With PBE, we obtain for a neutral missing O atom (next to 1 Ta) in YScTa2O8 (space group P2, monoclinic) (24-atom supercell) a largest displacement magnitude among host-lattice atoms of 0.095 angstrom. Calculations on a neutral Sn interstitial in SnSi3 (space group P3m1) (36-atom cell) with PBE yield a largest displacement magnitude among host-lattice atoms of 3.023 angstrom.